Computed values

compound, symmetry, functional, remark, result
LiSrN, P4_2/mmc, DFT-r2SCAN, -, m_n* parallel to the (001) plane 0.33 m₀; electron effective mass along the c axis 0.22 m₀
TlMoF6, C2/m, r2SCAN+U shifted to the HSE06 gap, -, "calculated blueshift of the absorption onset from the bandgap 1.76 eV; direct-transition absorption onset at α = 10 × 10⁴ cm⁻¹ 5.52 eV; direct absorption coefficient at 589 nm 0.091 per μm; ideal solar cell efficiency η (thickness L = 0.5 μm, direct absorption) 3.3 %"
NaBaAgH4, P3m1, DFT-r2SCAN, -, V/N 16 Å^3/atom
NbRu6Ga5, Cmmm, DFT-r2SCAN, -, mean Nb Bader volume 11.9 Å^3; mean Ru Bader volume 16.4 Å^3; mean Ga Bader volume 11.1 Å^3
NiSeO2, P1, r2SCAN+U, -, elastic stiffness constant C11 82.4 GPa; elastic stiffness constant C12 14.0 GPa; elastic stiffness constant C13 19.4 GPa; elastic stiffness constant C22 81.2 GPa; elastic stiffness constant C23 31.2 GPa; elastic stiffness constant C33 166 GPa
YMg2P2, P-3m1, DFT-r2SCAN, -, EFG V_zz (P) 0.12 ×10²¹ V/m²; P-site field-gradient asymmetry parameter 0.00
Ba3AlSe4Cl, Pnma, r2SCAN+rVV10, -, electron effective mass along the b axis 0.86 m₀; electron effective mass along the a axis 0.88 m₀; electron effective mass along the c axis 1.1 m₀
HoAsS, Pnma, DFT-HSE06, 4f levels left out, calculated band gap 0.0 eV